| Formula | Space group | Theory | Remark | Energy of mixing from In3Sb3SeTe8 and In3Sb3SeS8 in the Cm structure [meV/atom] |
|---|---|---|---|---|
| monoclinic In3 S4 Sb3 Se1 Te4 | Cm | DFT (PBE) | doubtful: it includes the strain energy of another functional's geometry | 16.42 |